Compound & System & Theory & Remark & Bond dissociation energy at 0 K [eV] \\
\hline
gas-phase dissociation GaH3(PMe3) → GaH3 + PMe3 & - & r2SCAN-D4//ωB97X-D3(BJ) & not checked against measurements & 1.14 \\
reaction Si₂F₆(g) → 2 SiF₃(g) & parent molecule: hexafluorodisilane & CCSD(T)//ωB97X-D3(BJ) & not checked against measurements & 3.71 \\
RuH(PF₃)₃ → Ru(PF₃)₃ + H (gas phase) & - & PBE0-D3(BJ)//ωB97X-D3(BJ) & not checked against measurements; a ground state's spin is unsure & 2.76 \\
CClBrI₂ → CClI₂ + Br (gas phase) & - & B2GP-PLYP-D3(BJ)//ωB97X-D3(BJ) & not checked against measurements & 2.20 \\
the gas-phase dissociation AlMe2(nPr) → AlMe2 + nPr & - & PBE0-D3(BJ)//ωB97X-D3(BJ) & not checked against measurements & 3.14 \\
OsOF → OsO + F (gas phase) & - & PBE0-D3(BJ)//ωB97X-D3(BJ) & not checked against measurements; a ground state's spin is unsure; lacks the spin-orbit correction & 5.52 \\
gas-phase dissociation HfCl3(NEtMe) → HfCl3 + NEtMe & - & r2SCAN-D4//ωB97X-D3(BJ) & not checked against measurements & 4.03 \\
gas-phase dissociation ZnEt2(NH3) → ZnEt2 + NH3 & - & ωB97M-V//ωB97X-D3(BJ) & not checked against measurements & 0.33 \\
the gas-phase dissociation Mg(OH)(OtBu) → Mg(OtBu) + OH & - & PBE0-D3(BJ)//ωB97X-D3(BJ) & not checked against measurements & 4.37 \\
the gas-phase dissociation Ni(CO)4 → Ni(CO)3 + CO & - & CCSD(T)//ωB97X-D3(BJ) & not checked against measurements & 1.31 \\
gas-phase dissociation Ph → C6H4 (SMILES c1ccccc#1) + H & parent molecule: phenyl radical & B2GP-PLYP-D3(BJ)//ωB97X-D3(BJ) & not checked against measurements & 3.50 \\
C₂H₂ → C₂H + H (gas phase) & parent molecule: acetylene & CCSD(T)//ωB97X-D3(BJ) & not checked against measurements & 5.69 \\
the gas-phase dissociation GeCl(NH2) → GeCl + NH2 & - & PBE0-D3(BJ)//ωB97X-D3(BJ) & not checked against measurements & 3.68 \\
the gas-phase dissociation Ru(dmae) → Ru + dmae & dmae: 2-dimethylaminoethoxo & ωB97M-V//ωB97X-D3(BJ) & not checked against measurements; a ground state's spin is unsure; an atom's spin-orbit lowering may be too small & 3.39 \\
gas-phase dissociation NiH(acac) → NiH + acac & acac: acetylacetonato & r2SCAN-D4//ωB97X-D3(BJ) & not checked against measurements & 3.85 \\
gas-phase dissociation TaF4(OtBu) → TaF3(OtBu) + F & - & B2GP-PLYP-D3(BJ)//ωB97X-D3(BJ) & not checked against measurements & 6.13 \\
gas-phase dissociation MeCN → CN + CH3 & parent molecule: acetonitrile & ωB97M-V//ωB97X-D3(BJ) & not checked against measurements & 5.54 \\
gas-phase dissociation AlH(NMe2)2 → Al(NMe2)2 + H & - & B2GP-PLYP-D3(BJ)//ωB97X-D3(BJ) & not checked against measurements & 3.64 \\
the gas-phase dissociation ClNO → NCl + O & - & CCSD(T)//ωB97X-D3(BJ) & not checked against measurements & 5.26 \\
the gas-phase dissociation SnCl2I → SnCl2 + I & - & PBE0-D3(BJ)//ωB97X-D3(BJ) & not checked against measurements & 0.90 \\
the gas-phase dissociation LuF3 → LuF2 + F & - & PBE0-D3(BJ)//ωB97X-D3(BJ) & not checked against measurements & 6.26 \\
gas-phase dissociation Ru(C6H6)(C4H6) → Ru(C6H6) + 1,3-C4H6 & ligand: butadiene & ωB97M-V//ωB97X-D3(BJ) & not checked against measurements & 3.36 \\
the gas-phase dissociation ZnMe2(PMe3) → ZnMe2 + PMe3 & - & PBE0-D3(BJ)//ωB97X-D3(BJ) & not checked against measurements & 0.34 \\
gas-phase dissociation GeEt3 → GeEt2 + C2H5 & - & PBE0-D3(BJ)//ωB97X-D3(BJ) & not checked against measurements & 1.96 \\